First-principles data

crystal & functional & base-10 logarithm of the forward reaction rate constant in s⁻¹ at 200 °C & base-10 logarithm of the forward reaction rate constant in s⁻¹ at 300 °C & base-10 logarithm of the forward reaction rate constant in s⁻¹ at 400 °C & log10 k$_{b}$ (s⁻¹ per site, unit coverages) at 300 °C \\
\hline
bond scission in adsorbed MoO((CH$_{3}$)$_{3}$CN) yielding the adsorbates MoO and (CH$_{3}$)$_{3}$CN on the Mo(111) facet & harmonic transition-state theory on RPBE//rev-vdW-DF2 & 0.6 & 2.7 & 4.2 & 8.4 \\